Calculated properties

At the GGA-PBEsol level, zirconium indium carbide (Zr$_{2}$InC) [R3m] shows a direction-averaged ρλ of 21.77 10⁻¹⁶ Ω m², a bulk resistivity × MFP, basal plane of 15.55 10⁻¹⁶ Ω m², a ρ$_{0λ}$ along c of 108.0 10⁻¹⁶ Ω m², a ν$_{H}$ of 0.228, a longitudinal wave speed c$_{L}$ in a polycrystal of 5.775 km/s and a transverse elastic wave velocity in the polycrystal of 3.430 km/s.

At the GGA-PBEsol level, yttrium zirconium phosphide (YZrP$_{2}$) [R-3m] shows a direction-averaged ρλ of 13.99 10⁻¹⁶ Ω m², a bulk resistivity × MFP, basal plane of 13.83 10⁻¹⁶ Ω m², a ρ$_{0λ}$ along c of 14.32 10⁻¹⁶ Ω m², a ν$_{H}$ of 0.243, a longitudinal wave speed c$_{L}$ in a polycrystal of 6.501 km/s and a transverse elastic wave velocity in the polycrystal of 3.787 km/s.

At the GGA-PBEsol level, intermetallic Ti$_{2}$NbMg [P4/mmm] shows a direction-averaged ρλ of 9.298 10⁻¹⁶ Ω m², a bulk resistivity × MFP, basal plane of 8.745 10⁻¹⁶ Ω m², a ρ$_{0λ}$ along c of 10.64 10⁻¹⁶ Ω m², a ν$_{H}$ of 0.330, a longitudinal wave speed c$_{L}$ in a polycrystal of 5.095 km/s and a transverse elastic wave velocity in the polycrystal of 2.567 km/s.

At the GGA-PBEsol level, intermetallic BaLa$_{2}$Ag [P4mm] shows a direction-averaged ρλ of 15.84 10⁻¹⁶ Ω m², a bulk resistivity × MFP, basal plane of 15.35 10⁻¹⁶ Ω m², a ρ$_{0λ}$ along c of 16.91 10⁻¹⁶ Ω m², a ν$_{H}$ of 0.258, a longitudinal wave speed c$_{L}$ in a polycrystal of 2.620 km/s and a transverse elastic wave velocity in the polycrystal of 1.497 km/s.

According to GGA-PBEsol, intermetallic Mg$_{2}$PtAg [P4/mmm] has a direction-averaged ρλ of 10.16 10⁻¹⁶ Ω m², a bulk resistivity × MFP, basal plane of 10.70 10⁻¹⁶ Ω m², a ρ$_{0λ}$ along c of 9.222 10⁻¹⁶ Ω m², a ν$_{H}$ of 0.352, a longitudinal wave speed c$_{L}$ in a polycrystal of 3.871 km/s and a transverse elastic wave velocity in the polycrystal of 1.848 km/s.

At the GGA-PBEsol level, intermetallic MgVRu$_{2}$ [P4/mmm] shows a direction-averaged ρλ of 9.898 10⁻¹⁶ Ω m², a bulk resistivity × MFP, basal plane of 8.180 10⁻¹⁶ Ω m², a ρ$_{0λ}$ along c of 17.07 10⁻¹⁶ Ω m², a ν$_{H}$ of 0.297, a longitudinal wave speed c$_{L}$ in a polycrystal of 5.932 km/s and a transverse elastic wave velocity in the polycrystal of 3.189 km/s.

According to GGA-PBEsol, intermetallic MgHfCu$_{2}$ [P4/mmm] has a direction-averaged ρλ of 9.255 10⁻¹⁶ Ω m², a bulk resistivity × MFP, basal plane of 8.633 10⁻¹⁶ Ω m², a ρ$_{0λ}$ along c of 10.82 10⁻¹⁶ Ω m² and a ν$_{H}$ of 0.322.

At the GGA-PBEsol level, intermetallic HfTiNbSn [P4mm] shows a direction-averaged ρλ of 13.41 10⁻¹⁶ Ω m², a bulk resistivity × MFP, basal plane of 12.89 10⁻¹⁶ Ω m², a ρ$_{0λ}$ along c of 14.58 10⁻¹⁶ Ω m², a ν$_{H}$ of 0.317, a longitudinal wave speed c$_{L}$ in a polycrystal of 4.565 km/s and a transverse elastic wave velocity in the polycrystal of 2.364 km/s.

At the GGA-PBEsol level, intermetallic WCu$_{2}$In [P4/mmm] shows a direction-averaged ρλ of 12.46 10⁻¹⁶ Ω m², a bulk resistivity × MFP, basal plane of 12.01 10⁻¹⁶ Ω m², a ρ$_{0λ}$ along c of 13.46 10⁻¹⁶ Ω m², a ν$_{H}$ of 0.340, a longitudinal wave speed c$_{L}$ in a polycrystal of 4.434 km/s and a transverse elastic wave velocity in the polycrystal of 2.185 km/s.

According to GGA-PBEsol, intermetallic Pd$_{2}$CuIn [I4/mmm] has a direction-averaged ρλ of 10.91 10⁻¹⁶ Ω m², a bulk resistivity × MFP, basal plane of 14.17 10⁻¹⁶ Ω m², a ρ$_{0λ}$ along c of 7.469 10⁻¹⁶ Ω m², a ν$_{H}$ of 0.353, a longitudinal wave speed c$_{L}$ in a polycrystal of 4.645 km/s and a transverse elastic wave velocity in the polycrystal of 2.213 km/s.

At the GGA-PBEsol level, Mo2GaC [R3m] shows a direction-averaged ρλ of 10.74 10⁻¹⁶ Ω m², a bulk resistivity × MFP, basal plane of 8.700 10⁻¹⁶ Ω m², a ν$_{H}$ of 0.262, a longitudinal wave speed c$_{L}$ in a polycrystal of 6.529 km/s, a transverse elastic wave velocity in the polycrystal of 3.706 km/s and a Debye temperature from elastic constants of 522.8 K.

At the GGA-PBEsol level, tantalum palladium sulfide (TaPdS$_{2}$) [R-3m] shows a direction-averaged ρλ of 21.83 10⁻¹⁶ Ω m², a bulk resistivity × MFP, basal plane of 17.11 10⁻¹⁶ Ω m², a ρ$_{0λ}$ along c of 48.71 10⁻¹⁶ Ω m², a ν$_{H}$ of 0.321, a longitudinal wave speed c$_{L}$ in a polycrystal of 4.801 km/s and a transverse elastic wave velocity in the polycrystal of 2.463 km/s.